{"compound": "film of tetragonal Cu2HgSiTe4 (103) on cubic Si (100), lattice match 2", "method": "r2SCAN+rVV10 with HSE06 band edges", "valence band offset ΔEv (positive if lower in Si) [eV]": -0.226, "conduction band offset ΔEc (positive if lower in Si) [eV]": -0.648}
{"compound": "a-Al2O3–TaY interface", "method": "r²SCAN", "remark": "a learned potential made the glass; this method failed a lab check: effective work function on HfO₂", "eWF [eV]": 3.45}
{"compound": "body-centered cubic Nb (110)/trigonal MgO2H2 (0001) interface, lattice match 2", "method": "r2SCAN+rVV10 with HSE06 band edges", "remark": "this method failed a lab check: a barrier's change between two metals on one substrate", "Schottky barrier Φn [eV]": 2.29, "Schottky barrier Φp [eV]": 4.25}
{"compound": "film of trigonal Ta2C (01-11) on hexagonal K3As (0001)", "method": "r2SCAN+rVV10", "remark": "this method failed a lab check: work of separation", "separation work [J m⁻²]": 1.05}
{"compound": "Fm-3m Au(100) on F-43m GaN(100)", "method": "r2SCAN+rVV10", "remark": "this method failed a lab check: work of separation", "separation work [J m⁻²]": 2.49}
{"compound": "film of 3C-Ag (111) on hexagonal MoSe2 (0001), lattice match 2", "method": "r2SCAN+rVV10", "remark": "this method failed a lab check: work of separation", "separation work [J m⁻²]": 0.772}
{"compound": "TiSe2/1L ZrS2 junction", "method": "r2SCAN+rVV10 with HSE06 band edges", "remark": "this method failed a lab check: a barrier's change between two contacts, against spectra", "Schottky barrier Φn [eV]": 0.465, "Schottky barrier Φp [eV]": 1.52}
{"compound": "MgCu2-type ZrW2 (100)/matlockite-type CaHBr (001) interface", "method": "r2SCAN+rVV10 with HSE06 band edges", "remark": "this method failed a lab check: a barrier's change between two metals on one substrate", "Schottky barrier Φn [eV]": 0.675, "Schottky barrier Φp [eV]": 4.48}
{"compound": "CH on Mo0.25W0.75Te2", "method": "r2SCAN+rVV10 with HSE06 band edges", "remark": "this method failed a lab check: barrier for holes", "valence band offset ΔEv (positive if lower in CH) [eV]": 0.586}
{"compound": "film of face-centered cubic Al (111) on cubic ErSb (100)", "method": "r2SCAN+rVV10", "separation work [J m⁻²]": 1.02, "closest atomic contact across the interface [Å]": 2.82, "contact potential difference Φ(Al) − Φ(ErSb) [eV]": -0.0420}
{"compound": "NiSi2 (111)/1L α-In2Se3 (octahedral In down) junction", "method": "r2SCAN+rVV10 with HSE06 band edges", "remark": "the sheet didn't stay whole; this method failed a lab check: a barrier's change between two contacts, against spectra", "Schottky barrier Φn [eV]": -0.368, "Schottky barrier Φp [eV]": 1.91}
{"compound": "CaHg3", "space_group": "P63/mmc", "method": "r²SCAN", "net magnetic moment μ [μB per atom]": 0.00}
{"compound": "AuBe on amorphous HfO2", "method": "r²SCAN", "remark": "a learned potential made the glass", "work function of the separated electrode [eV]": 4.17, "W_sep (unrelaxed) [J m⁻²]": 2.81}
{"compound": "orthorhombic IrSi (010)/hexagonal Ba4Ta2O9 (10-10) interface, lattice match 2", "method": "r2SCAN+rVV10 with HSE06 band edges", "remark": "this method failed a lab check: a barrier's change between two metals on one substrate", "Schottky barrier Φn [eV]": 2.69, "Schottky barrier Φp [eV]": 2.91}
{"compound": "film of chalcopyrite AgGaTe2 (110) on rhombohedral BaSnF6 (01-12)", "method": "r2SCAN+rVV10", "separation work [J m⁻²]": 0.266, "closest atomic contact across the interface [Å]": 2.02, "interface dipole [eV]": -0.250}
{"compound": "ScHfZr", "space_group": "Cmcm", "system": "partner: GaN(10-10), face: (0 1 0)", "method": "r2SCAN+rVV10", "adhesion energy per unit area on GaN(10−10) at the r²SCAN+rVV10 level [J m⁻²]": 3.84, "wetting ratio with the (10−10) surface of GaN calculated using r2SCAN with rVV10 nonlocal correlation": 1.05, "interfacial energy with GaN(10−10) (r2SCAN+rVV10) [J m⁻²]": 0.08}
{"compound": "GaP (110) covered by Ni2Si", "method": "r2SCAN with HSE06 band edges", "remark": "this method failed a lab check: a barrier's change between two contacts on one III–V crystal; this method failed a lab check: a barrier's change between two nitrides or other such compounds on Si or Ge", "Schottky barrier Φn [eV]": 1.17, "Schottky barrier Φp [eV]": 1.06}
{"compound": "TaC (100)/1L ZrSe3 junction", "method": "r2SCAN+rVV10", "remark": "the sheet didn't stay whole", "Wad (unrelaxed) [J m⁻²]": 1.40, "interfacial spacing [Å]": 2.88, "contact work function [eV]": 3.63, "sheet-induced vacuum level shift [eV]": 1.35}
{"compound": "In0.5Ga0.5As/Zn0.5Cd0.5Se on InP(110)", "method": "HSE06 + spin-orbit coupling", "remark": "this method failed a lab check: barrier for electrons", "conduction band offset ΔEc (positive if lower in In0.5Ga0.5As) [eV]": 0.183}
{"compound": "In (101)/1L MoS2 junction", "method": "r2SCAN+rVV10", "Wad (unrelaxed) [J m⁻²]": 0.454, "interfacial spacing [Å]": 3.13, "contact work function [eV]": 3.92, "sheet-induced vacuum level shift [eV]": 0.575}
{"compound": "film of cubic GeTe (100) on tetragonal Ba2HfS4 (001)", "method": "r2SCAN+rVV10 with HSE06 band edges", "valence band offset ΔEv (positive if lower in Ba2HfS4) [eV]": 1.98, "conduction band offset ΔEc (positive if lower in Ba2HfS4) [eV]": 0.638}
{"compound": "PtSSe/SnSb2Te4 heterobilayer", "method": "HSE06 with r2SCAN's spin-orbit shift", "calculated energy gap of SnSb2Te4 [eV]": 0.585, "calculated energy gap of PtSSe [eV]": 2.11}
{"compound": "film of orthorhombic PtSi (100) on cubic BaF2 (110)", "method": "r2SCAN+rVV10", "closest atomic contact across the interface [Å]": 1.69, "interface dipole [eV]": 2.47}
{"compound": "film of palmierite-type Ba3V2O8 (0001) on spinel ZnRh2O4 (111)", "method": "r2SCAN+rVV10", "separation work [J m⁻²]": 1.84, "closest atomic contact across the interface [Å]": 2.05, "interface dipole [eV]": -2.06}
{"compound": "rhombohedral Hf3TiN4", "space_group": "No. 166", "method": "r2SCAN+rVV10", "work of adhesion to Zn(0001) (r2SCAN+rVV10) [J m⁻²]": 1.46, "interface energy with Zn(0001) (r2SCAN+rVV10) [J m⁻²]": 1.03, "adhesion-to-cohesion ratio for contact with zinc (0001) at the r²SCAN-rVV10 level": 1.226}
{"compound": "Pnma YF3(010) on Fm-3m SnF3(110)", "method": "r2SCAN+rVV10 with HSE06 band edges", "valence band offset ΔEv (positive if lower in SnF3) [eV]": -2.58, "conduction band offset ΔEc (positive if lower in SnF3) [eV]": 3.76}
{"compound": "Pnma Ni2Si(001) on P63/mmc LiNbO2(0001)", "method": "r2SCAN+rVV10 with HSE06 band edges", "remark": "this method failed a lab check: a barrier's change between two metals on one substrate", "Schottky barrier Φn [eV]": 2.15, "Schottky barrier Φp [eV]": 0.208}
{"compound": "F-43m BN(100) on Fd-3m Si(100)", "method": "r2SCAN+rVV10 with HSE06 band edges", "valence band offset ΔEv (positive if lower in Si) [eV]": -3.19, "conduction band offset ΔEc (positive if lower in Si) [eV]": 1.49}
{"compound": "film of tetragonal AlInAs2 (100) [zincblende (110)] on tetragonal Rb2CaH4 (001)", "method": "r2SCAN+rVV10", "separation work [J m⁻²]": 0.415, "closest atomic contact across the interface [Å]": 1.80, "interface dipole [eV]": 2.51}
{"compound": "Ga2AsP (001) covered by Ba", "method": "r²SCAN", "specific interfacial energy [J m⁻²]": -1.76}
{"compound": "I4/mmm Ca4Bi2O(001) on P42/mnm SnO2(100)", "method": "r2SCAN+rVV10", "separation work [J m⁻²]": 1.42, "closest atomic contact across the interface [Å]": 2.15, "interface dipole [eV]": -2.30}
{"compound": "film of cubic LuS (100) on tetragonal Ga2AsP (100) [zincblende (110)]", "method": "r2SCAN+rVV10", "remark": "this method failed a lab check: work of separation", "separation work [J m⁻²]": 1.48}